PdSi (palladium monosilicide) (Pnma, orthorhombic), freestanding 0.56 nm (100) film, [010] transport at 300 K, 8 atomic layers, two Si-terminated surfaces with an as-cut outer Si–Pd interlayer distance of 0.97 Å; PBEsol + non-self-consistent spin-orbit coupling on rescaled r2SCAN geometries (remark: not checked against measurements); ballistic conductance per unit width: 3.53 G₀/nm; ballistic electrical conductance divided by cross-section area: 0.493 ×10¹⁵ S/m²; Sharvin conductance per unit area relative to the bulk value: 1.00; σ/σ_bulk (same constant τ): 0.558